Calculated properties

| formula | symmetry | case | method | remark | result |
|---|---|---|---|---|---|
| saturated AlN(10-10) with one Al–OH bond per topmost Al and one N–H bond per topmost N | - | band of the Al-O stretch of OH bonded to Al (mixed with the bend of OH bonded to Al; motion of the slab's own bonds; 4 modes per cell) at the reacting site before the step O-H* + MoO2Cl2 → O-MoO2Cl* + HCl, computational cell 0.9 nm² in area | r2SCAN+rVV10 | not checked against measurements | per-cell infrared absorption intensity for light polarized normal to the surface 280 km/mol |
| amorphous In-Ga oxide (In:Ga = 2:1) | - | O atom (bonded to 3 In and 1 Ga; 2.79 Å from the defect) at an O vacancy with one H 2.8 Å away (charge -1; as H on metal; the missing O was bonded to 2 In and 2 Ga; the metals nearest to the vacant site are In at 1.8 Å, Ga at 1.9 Å, In at 2.2 Å, Ga at 2.5 Å and Ga at 3.6 Å) | r2SCAN | such values missed their lab check; a learned potential made the glass; metals trap two of the electrons, and in HSE06 such forms are almost never as stable as charge +1; includes a lasting rearrangement of the glass | C_Q(¹⁷O) -2.66 MHz; quadrupolar asymmetry 0.65 |
| corundum (Al2O3) | - | defect pair of an O vacancy defect and Al-site Ge, μ_tot(q = -2) = 1 μB, μ_tot(q = -3) = 0 μB | DD-r2SCAN | the same atoms are lower as another defect; a lower electronic state was found | ε(−2/−3) − Ev 8.22 eV; Ec − ε(−2/−3) 1.93 eV |
| wurtzite BeO | - | Be vacancy defect, μ_tot(q = -1) = 1 μB, μ_tot(q = -2) = 0 μB | DD-r2SCAN | such values missed their lab check | emission linewidth at 0 K for electron capture by the -1 charge state 0.98 eV; emission linewidth at 0 K for hole capture by the -2 charge state 0.86 eV |
| Si(111) with each topmost Si atom capped by a single OH group | - | band of the antisymmetric Si-O stretch of O bonded to two Si (one mode per cell) at the reacting site after the step O-H* + SiMe3(NMe2) → O-SiMe3* + HNMe2, computational cell 1.2 nm² in area | PBEsol | an idealized termination; the product may have lower forms | harm. freq. 1064 1/cm |
| the reaction Ru(CH3)Cp(CO)2* → Ru(cyclo[CCHCHCHCH])(CH3)(CO)2* + H* on Ru(0001) precovered with 7.5 CO per nm² | - | 1.59 nm² cell | RPBE//rev-vdW-DF2 | the reactant is unbound in this method, so this means little | activation energy from the adsorbed reactant 0.91 eV |
| amorphous In-Ga-Zn oxide (In:Ga:Zn = 4:1:1) | - | In atom (bonded to 6 O at 2.06 to 2.43 Å), defect-free, quenched sample 5 | HSE06 on r2SCAN geometries | such values missed their lab check, which had only other elements; a learned potential made the glass | indium-115 quadrupolar coupling C_Q 333 MHz |
| A-type La2O3 | - | La-site Zr, charge 0, spin 1/2, about Cs symmetry, nucleus: Zr with 5 O at 2.06 to 2.17 Å, part of the defect and with the most spin | HSE06 | this charge is never the stable one | local spin population from Voronoi analysis 0.318 electrons; l = 0 projected spin population in the atom's PAW sphere 0.029 electrons; local p-channel spin population (PAW-sphere projection) 0.002 electrons; d contribution to the site's PAW-sphere spin magnetisation 0.175 electrons; f-orbital spin population in the atom's PAW sphere 0.001 electrons |
| Si2CN4 | Aea2 | Bi on Si's site | HSE06 | spin-orbit coupling matters here, and is left out; the host's gap may be too narrow; this method missed its lab check | ε(0/−1) − Ev 1.36 eV; Ec − ε(0/−1) 4.42 eV |
| α-cristobalite SiO2(101) surface with 4.9 single silanol groups/nm² | - | reaction O-Si(OEt)3* + H2O2 → O-Si(OEt)2(OOH)* + EtOH (co-reactant's ligand exchange; following O-H* + Si(OEt)4 → O-Si(OEt)3* + EtOH; the grafted Si is bonded to one O of the surface), simulation box cross-sectional area: 1.63 nm2 | transition-state theory on HSE06-D3(BJ)//r2SCAN+rVV10 with a CCSD(T) cluster correction | r2SCAN+rVV10 missed its lab check on barriers; a lower path may exist; this method's largest rise lies between other states | log10 of the barrier-crossing rate in s⁻¹ per vacant site from the gas phase at 100 °C and 1 Torr -8.1; log10 of the barrier-crossing rate in s⁻¹ per vacant site from the gas phase at 200 °C and 1 Torr -6.2; log10 of the barrier-crossing rate in s⁻¹ per vacant site from the gas phase at 300 °C and 1 Torr -4.9; log10 of the barrier-crossing rate in s⁻¹ per vacant site from the gas phase at 400 °C and 1 Torr -4.0; base-10 log of the elementary-step rate constant, in s⁻¹, from the adsorbed initial state at 100 °C -4.3; base-10 log of the elementary-step rate constant, in s⁻¹, from the adsorbed initial state at 200 °C -0.8 |
| reaction Al(hfac)(CH3)* → Al(CH3)* + hfac* on Al/Cu-terminated η2-CuAl(001) (axes b < c < a) | - | hfac: hexafluoroacetylacetonate | optB88-vdW//rev-vdW-DF2 | the same calculation in rev-vdW-DF2 missed its lab check; a lower path, on which other bonds change too, may exist | activation energy from the adsorbed reactant 2.00 eV |
| WO(C2H5)F3(ads) → WO(C2H4)F3(ads) + H(ads) on the W(110) surface | - | - | optB88-vdW//rev-vdW-DF2 | this method puts whole depositions too far uphill | ΔEr (each adsorbed species calculated separately) -0.69 eV |
| rearranged form of fluorinated wurtzite ZnO(10-10), with F, after replacing 3.0 O per nm² by 2 F each | - | removal of one surface atom as ZnF2(g), 1.34 nm² cell | HSE06//r2SCAN+rVV10 | not checked against measurements; a rebuilt layer, which a real surface needn't reach; an upper bound | minimum removal energy over the sites sampled, any ligands coming from the surface 3.04 eV |
| baddeleyite (ZrO2) | - | Zr-site Mo, ground-state configuration in each charge state | HSE06 | not checked against measurements | ε(+1/0) − Ev 2.69 eV; pressure coefficient of the (+1/0) transition level relative to the valence band maximum 7 meV/GPa; pressure dependence of the (+1/0) level depth below EC, d(EC − ET)/dP -11 meV/GPa |
| SiO2 film on the GaN(1-100) substrate | - | Si atom (bonded to 2 O at 1.60 to 1.61 Å, 1 N at 1.84 Å and 1 Si at 2.48 Å; 1.5 Å from the defect's centre; 0.9 Å into the amorphous SiO2 from the interface) at an O vacancy (charge 0; 1.4 Å into the amorphous SiO2 from the interface) in a stack | r2SCAN ΔSCF on HSE06 geometries | atoms' shifts narrowly missed their lab check; one small model of the interface; the frozen core made Si's shifts 12% too large in test molecules | silicon 2p binding energy minus its average over the interior of the amorphous SiO2 lacking the defect -1.50 eV |
| a-GaZnO (Ga:Zn = 2:1) | - | Ga atom (bonded to 4 O; to 5 O without the defect; 2.43 Å from the defect) at an O vacancy (charge +2; the missing O was bonded to 2 Ga and 2 Zn; nearest metals Ga at 2.1 Å, Zn at 2.2 Å, Ga at 2.4 Å, Ga at 3.5 Å and Zn at 3.5 Å) | LAK on r2SCAN geometries | such values missed their lab check; a learned potential made the glass; includes a lasting rearrangement of the glass | NQCC C_Q for Ga-71 26.3 MHz |